Calculated properties

Within r2SCAN+rVV10, a freestanding (112)-oriented tetragonal Hf0.5Zr0.5O2 (P42/nmc) thin film with a thickness of 8 cation layers (1 HF adsorbed on each side of the slab per 37 Å² cell, Hf and Zr on alternating planes, indexed to a 3.6 × 3.6 × 5.2 Å bulk cell) (remark: not checked against measurements) is found to have an energy of the crystal that it was cut from relative to the bulk monoclinic (P21/c) phase of 94.9 meV per cation. Within HSE06 + Boltzmann transport with a constant mean free path, hexagonal Zr-Pt-Ga compound ZrPtGa (P-62c) (r2SCAN lattice parameters and atomic positions) (remark: the same calculation in r2SCAN missed its lab check; so anisotropic that a polycrystal's value can lie far from the mean) is found to have an apparent carrier density from the size of the mean Hall coefficient at 295 K of 0.499 ×10²² cm⁻³ and a Hall mobility at 295 K per nm of mean free path of 2.81 cm²/(V s). Within ωB97X-D3(BJ), gaseous BuPO3H2 (name: butylphosphonic acid) is found to have a C-H bond length of 1.103 Å, a C-C bond length of 1.530 Å, a C-P bond length of 1.787 Å, a shortest P-O bond length of 1.469 Å, a longest P-O bond length of 1.605 Å and a O-H bond length of 0.967 Å. Nb on Zn's site in wurtzite ZnO (P63mc) (charge +3, no free-carrier scattering, 1e20 defects/cm³) was studied in HSE06 (partly with r2SCAN force constants) + T-matrix and Boltzmann transport (remark: the same calculation in r2SCAN missed its lab check on dopants that give free carriers; the defect's scattering is probably a little low; the change in the bonds probably reaches beyond the atoms calculated; the longest shear waves are probably too slow), where its mean phonon-defect scattering rate from the force-constant change alone (0.5 THz) equals 0.21 ns⁻¹ and its mean phonon-defect scattering rate from the force-constant change alone (1 THz) equals 2.0 ns⁻¹. Within r2SCAN+rVV10, an isolated GaN(100) slab of 6 cation planes built from the B1 (Fm-3m) phase (unpassivated) (remark: not checked against measurements) is found to have a spacing between cation layers 1 and 2 (counted from the surface, mean of both faces) of 2.053 Å, a spacing between cation layers 2 and 3 (counted from the surface, mean of both faces) of 2.117 Å and a spacing between cation layers 3 and 4 (counted from the surface, mean of both faces) of 2.101 Å. the Σ3(55-7)/(-1-13)[1-10] asymmetric tilt GB in diamond cubic Ge was studied in HSE06 (remark: from thin grains and few k-points, so it can be tenths of an eV off; the two grains' band edges are offset, which narrows the gap; a lower structure may exist; may depend on the cell's size), where its calculated band gap equals 0.00 eV. Ruthenium as a solute on the (100) face of cubic copper (Cu) (Fm-3m) (unreconstructed vicinal (9 -1 1) surface, steps along [011], terrace width 11.4 Å, one Ru per 7.6 Å of step length, Ru adatom attached to the step) was studied in PBEsol (remark: converged only to about 0.04 eV), where its change in the work function from the clean surface's equals -0.09 eV. An O atom (neighbours Ga at 1.88 Å (which has 4 O), Ga at 1.94 Å (5 O), In at 2.12 Å (5 O); 2.93 Å from the defect) at an O vacancy (charge 0; the missing O was bonded to 3 In and 1 Ga; nearest metals Ga at 1.6 Å, In at 1.9 Å, In at 2.4 Å, In at 2.5 Å and In at 3.7 Å) in a-InGaO (In:Ga = 3:1) was studied in HSE06 ΔSCF on r2SCAN geometries (remark: not checked against measurements; a learned potential made the glass), where its core-level O 1s binding-energy shift (relative to its element's mean in the defect-free film) equals 0.22 eV. Within B3LYP-D4/C-PCM, the intermediate in the aqueous cleavage of the Si-O bond of Si(OH)3-OPO(OH)2 (a cluster model of phosphosilicate glass) by HF2⁻ (3 further explicit waters, etchant at 1 mol/L, associative path; at this point: adduct) is found to have a Si-O distance (bond to the leaving group) of 1.783 Å, a Si-F distance (new bond) of 1.733 Å and an angle between the new bond and the bond to the leaving group of 178 degrees. Within LAK on r2SCAN geometries, an In atom (neighbours O at 2.11, 2.11, 2.18, 2.21 and 2.31 Å; nearest metal Zn at 3.07 Å; 1.97 Å from the defect) with the most spin in its sphere at an O vacancy (charge +1; the missing O was bonded to 3 In; nearest metals In at 2.0 Å, In at 2.1 Å, In at 2.3 Å, In at 3.3 Å and Ga at 3.6 Å) in amorphous indium gallium zinc oxide with an atomic ratio of In:Ga:Zn = 3:1:1 (remark: not checked against measurements; a learned potential made the glass; it may ionize in a larger cell; the isotropic part lacks core polarization; this form is never the stable one in HSE06) is found to have an isotropic ¹¹⁵In hyperfine coupling of 1245 MHz, a principal ¹¹⁵In hyperfine value (smallest in size) of 1200 MHz, a principal ¹¹⁵In hyperfine value (middle in size) of 1205 MHz and a principal ¹¹⁵In hyperfine value (largest in size) of 1330 MHz. Within r2SCAN, beta-MgPd3 is found to have a lattice constant a of 3.931 Å. The reaction O-H* + Si2Cl6 → O-Si(SiCl3)Cl2* + HCl (first ligand exchange; SiCl3 = trichlorosilyl) on α-phase Al2O3(0001) surface after hydroxylation, with an areal density of bridging OH of 15.3 nm⁻² (A = 1.37 nm² per surface cell) was studied in HSE06-D3(BJ)//r2SCAN+rVV10 (remark: r2SCAN+rVV10 missed its lab check on barriers; other bonds change too), where its reverse barrier (from the adsorbed products) equals 1.54 eV.